DFT results

Within DFT-HSE06, SrCaCdAsSb in Cmc21 is found to have a lowest q = 0 optical phonon frequency ν_opt (minus sign if imaginary) of 51.43 cm^-1.

Cd4SSeTe2 in R3m (+1% (0001) biaxial strain) was studied in DFT-PBEsol, where its lowest q = 0 optical phonon frequency ν_opt (minus sign if imaginary) equals 23.97 cm^-1.

Within DFT-PBEsol, PbMgO2 in Pnma (under 8 GPa pressure) is found to have a lowest q = 0 optical phonon frequency ν_opt (minus sign if imaginary) of 48.67 cm^-1, an average ε_∞ of 6.811 and a mean long-wavelength refractive index of 2.610.

Within PET-MAD-S 1.6 (machine-learned potential), GeSi6C in P3m1 (+1% (0001) biaxial strain) is found to have a lowest q = 0 optical phonon frequency ν_opt (minus sign if imaginary) of 83.91 cm^-1.

Mn3Co4Ge2 in P-3m1 was studied in DFT-r2SCAN, where its lowest q = 0 optical phonon frequency ν_opt (minus sign if imaginary) equals 122.0 cm^-1.

Within SevenNet-l3i5+D3(BJ) (machine-learned potential), 3R-Lu2CCl2 (under 4.5 GPa pressure) is found to have a lowest q = 0 optical phonon frequency ν_opt (minus sign if imaginary) of 84.47 cm^-1.

Within DFT-r2SCAN, NaAlH4 in Cmcm (on the lattice of NaGaH4) is found to have a lowest q = 0 optical phonon frequency ν_opt (minus sign if imaginary) of 49.74 cm^-1, an average ε_∞ of 2.692 and a mean long-wavelength refractive index of 1.641.

Within AM05, MgSiPAs in I212121 is found to have a lowest q = 0 optical phonon frequency ν_opt (minus sign if imaginary) of 92.38 cm^-1.

FeCoNi2 in P4/mmm was studied in DFT (LDA), where its lowest q = 0 optical phonon frequency ν_opt (minus sign if imaginary) equals 208.6 cm^-1.

Zr2CdN in Cmcm was studied in DFT-HSE06, where its lowest q = 0 optical phonon frequency ν_opt (minus sign if imaginary) equals 61.10 cm^-1.

Within SevenNet-0 (machine-learned potential), CsLaTl2I6 in R3 (in the RbLaTl2I6 lattice) is found to have a lowest q = 0 optical phonon frequency ν_opt (minus sign if imaginary) of 18.48 cm^-1.

ScGaZnO4 in R3m (on the lattice of InGaZnO4) was studied in DFT-PBEsol, where its lowest q = 0 optical phonon frequency ν_opt (minus sign if imaginary) equals 102.1 cm^-1, its average ε_∞ equals 4.524, its mean long-wavelength refractive index equals 2.127 and its birefringence (n_e − n_o) equals -0.015.